Simulation summary

Ti$_{2}$In$_{5}$ in P4/mbm, tetragonal, Mg on the In site (Mg$_\text{In}$) (site 2 of 2), on 1 of 20 sublattice sites
functional: hybrid DFT (HSE06)
density of states within about 0.4 eV of the Fermi level: 0.519 states/eV per atom

ScNi2Cu4 in I4/mmm, Ta substituting for Sc, 1 in 4
functional: hybrid DFT (HSE06)
density of states within about 0.4 eV of the Fermi level: 0.419 states/eV per atom

NiAgIn$_{4}$ in P4/mmm, tetragonal, neutral antisite Ni on the Ag sublattice (Ni$_\text{Ag}$), supercell size: 24 atoms
functional: hybrid DFT (HSE06)
density of states within about 0.4 eV of the Fermi level: 0.343 states/eV per atom

TiCu3S4 in I-42m
functional: DFT (r2SCAN)
density of states within about 0.4 eV of the Fermi level: 0.722 states/eV per atom

IrRhCuSi in F-43m
functional: DFT (r2SCAN)
density of states within about 0.4 eV of the Fermi level: 0.385 states/eV per atom

Ti$_{2}$AlN in P6$_{3}$/mmc, hexagonal
functional: rMS-RPBEl
density of states within about 0.4 eV of the Fermi level: 0.421 states/eV per atom

Mo$_{3}$ZrS$_{6}$Te$_{2}$ in Imm2, orthorhombic
functional: r2SCAN+D3(BJ)
density of states within about 0.4 eV of the Fermi level: 0.409 states/eV per atom

YCuMnGe2 in I-4m2
functional: r2SCAN+rVV10
density of states within about 0.4 eV of the Fermi level: 0.376 states/eV per atom
spin polarisation near the Fermi level: -33.74 %
largest spin moment on one atom: 3.646 μB